First-principles data

Compound	Symmetry	System	Method	Remark	Result
ordered AlTe0.5Se0.5	#160	neutral interstitial Li atom, 28-atom supercell	HSE06	doubtful	total magnetic moment per cell 1 μB
MoSSe	P-6m2	neutral S-on-Mo antisite (next to 6 Se), 24-atom cell	PBE+D3(BJ)	doubtful: the moment doesn't fit the electron count, so bands are partly filled on this k-mesh	total magnetic moment per cell 0.619 μB; largest local magnetic moment (spin contribution) 0.140 μB
Pb2FeNbO6	#25	N dopant on an O site (next to 2 Nb), 8.33% N substitution	PBEsol+U	not the ground state; doubtful: the moment doesn't fit the electron count, so bands are partly filled on this k-mesh	total magnetic moment per cell 9.339 μB; largest local magnetic moment (spin contribution) 4.103 μB
YSc2N3	#10	neutral Y vacancy, 24-atom supercell	PW91	doubtful: the moment doesn't fit the electron count, so bands are partly filled on this k-mesh	total magnetic moment per cell 1.579 μB; largest local magnetic moment (spin contribution) 0.362 μB
ZnSiO3	Imm2	neutral Si vacancy (site 2 of 2), 30-atom cell	PBEsol	doubtful	total magnetic moment per cell 0.224 μB; largest local magnetic moment (spin contribution) 0.214 μB
rutile-type CoF2	-	neutral Co vacancy, 24-atom supercell	PBEsol	doubtful	total magnetic moment per cell 19 μB
SnSiC2	P3m1	Bi substituting for Sn (site 1 of 3), 1 in 9	HSE06	doubtful	total magnetic moment per cell 0.500 μB; largest local magnetic moment (spin contribution) 0.068 μB
CdTe	#156	neutral Cd vacancy, 36-atom supercell	PBEsol	doubtful	total magnetic moment per cell 0.392 μB; largest local magnetic moment (spin contribution) 0.031 μB
GaAl3P3As	#8	neutral P vacancy (next to 2 Al and 2 Ga), biaxially strained by -1% in the (001) plane (ordered-cell indices), supercell of 32 atoms	PBEsol	doubtful	total magnetic moment per cell 0.256 μB; largest local magnetic moment (spin contribution) 0.032 μB
Mg2SnSiN4	#82	Cu dopant on a Mg site (site 1 of 2), on 1 of 8 sublattice sites	BLYP	doubtful	total magnetic moment per cell 0.111 μB; largest local magnetic moment (spin contribution) 0.053 μB
K2TaNbO6	#6	P dopant on an O site (site 5 of 6), 16.7% P substitution	LDA	doubtful: the moment doesn't fit the electron count, so bands are partly filled on this k-mesh	total magnetic moment per cell 0.587 μB; largest local magnetic moment (spin contribution) 0.231 μB
GaAl2N3	#8	neutral N vacancy (site 6 of 6), 24-atom supercell	LDA	doubtful	total magnetic moment per cell 0.260 μB; largest local magnetic moment (spin contribution) 0.051 μB